DFT results

Task: estimate the r²SCAN+rVV10 result for one Au adatom on free-standing monolayer 1T-PtSe2 with one Pt vacancy (initial adsorption site, atom arriving from below).
Answer: Bader charge of Au -0.01 e, Hirshfeld moment of Au 0.08 μB, net spin moment 1 μB, shortest Au-Pt distance 2.62 Å and shortest Au-Se distance 2.62 Å

Q: What does DFT-r2SCAN give for Au on N's site in WN (Pm-3m)?
A: The Bader charge of Au is -0.47 e, the magnetic moment of Au is 0.0 μB, the relaxation volume is 12.8 Å³, the shortest Au-N distance is 2.37 Å and the shortest Au-W distance is 2.55 Å.

Task: estimate the r²SCAN+rVV10 result for one gold atom on free-standing monolayer 1H-WS2 with a vacancy of one tungsten and three of its sulfur neighbours (cut from the upper face) (adsorbed from above).
Answer: Bader charge of Au -0.18 e, Hirshfeld moment of Au 0.01 μB, net spin moment 1 μB, shortest Au-S distance 2.51 Å and shortest Au-W distance 2.66 Å

Task: estimate the r²SCAN+rVV10 result for Au adatom on free-standing graphene with a 21.8° tilt grain boundary of pentagon-heptagon pairs (in its adsorbed configuration).
Answer: Bader charge of Au -0.06 e and shortest Au-C distance 2.18 Å

Q: What does r²SCAN+rVV10 give for single Au atom on freestanding 1T-SnS2 monolayer with one S vacancy in the top S layer (adsorbed from above)?
A: The Bader charge of Au is -0.40 e and the shortest Au-Sn distance is 2.74 Å.

Task: estimate the DFT-r2SCAN result for gold on a copper site at a coherent twin boundary (CTB) on (111) in Cu (copper) (Fm-3m).
Answer: Bader charge of Au (on the site nearest the fault plane) -0.58 e, distance from Au to its nearest atom (on the site nearest the fault plane) 2.588 Å, Bader charge of Au (far from the fault) -0.58 e, distance from Au to its nearest atom (far from the fault) 2.588 Å and relaxation volume (far from the fault) 7.0 Å³

Q: What does DFT-r2SCAN give for Au interstitial in a-Ti42Si8N50 (inserted into the largest voids, then relaxed, average over sites) (remark: a learned potential made the glass)?
A: The Bader charge of Au (at rest) is -0.72 e, the Bader volume of Au (at rest) is 24.2 Å³, the magnetic moment of Au (at rest) is 0.0 μB and the distance from Au to its nearest atom (at rest) is 2.46 Å.

Q: What does DFT-r2SCAN give for gold diffusion via vacancies in RuAl (ruthenium aluminide) (Pm-3m) (occupying the Ru lattice site, associated with a missing Ru atom)?
A: The Bader charge of Au (at the transition state) is -1.73 e, the magnetic moment of Au (at the transition state) is 0.0 μB, the relaxation volume (at the transition state) is 5.6 Å³, the shortest Au-Al distance (at the transition state) is 2.66 Å and the shortest Au-Ru distance (at the transition state) is 2.89 Å.

Task: estimate the DFT-r2SCAN result for gold diffusion via vacancies in TaC (tantalum carbide) (Fm-3m) (occupying the C lattice site, associated with a missing C atom).
Answer: Bader charge of Au (in the lowest state) -1.13 e, magnetic moment of Au (in the lowest state) 0.0 μB, relaxation volume (in the lowest state) 15.2 Å³, shortest Au-Ta distance (in the lowest state) 2.50 Å and shortest Au-C distance (in the lowest state) 3.16 Å

Task: estimate the r²SCAN+rVV10 result for one Au atom on free-standing monolayer 1H-MoS2 with O in place of one S of the upper face (where it lands from above).
Answer: Bader charge of Au 0.05 e, Hirshfeld moment of Au 0.56 μB, net spin moment 1 μB and shortest Au-S distance 2.55 Å